Simulation summary

Ba2ZrGeO6 in Fm-3m / hybrid DFT (HSE06) / computed largest E_g near the Fermi energy: 5.684 eV / computed gap between the highest occupied and lowest unoccupied levels: 5.684 eV
Cd2ZnSeTe2 in Cm, P substituting for Se, 1 in 6 / PET-MAD-S 1.6 (machine-learned potential) / substitution energy: 1.40 eV
TaMo3C2N2 in P-6m2 / DFT-PBEsol / lowest zone-center optical phonon frequency (negative if imaginary): 128.1 cm⁻¹
(10-10) KPbBi surface in P63mc, 16.1 Å thick layer / DFT (r2SCAN) / mean nearest-neighbor separation: 3.230 angstrom / vertical distance between the film's topmost and bottommost nuclei: 15.43 angstrom / shortest interatomic contact: 2.993 angstrom
BaPd2Ge in R-3m / MS1 / average DOS within approximately ±0.2 eV of the Fermi level: 0.564 states/eV per atom / average Fermi velocity: 5.853 10⁵ m/s
SrPd4In6 in I-42m, (001) surface, 10.0 Å film / DFT-PBEsol / E_vac − E_F: 4.18 eV
(10-10) Sc3Ru3BP2 surface in P-62m, 5.6 Å thick layer / HSE12s / computed bandgap energy: 0.00 eV
YCd2SbO6 in R3 / r2SCAN+D3(BJ)-ATM / computed largest E_g near the Fermi energy: 2.543 eV / computed gap between the highest occupied and lowest unoccupied levels: 2.543 eV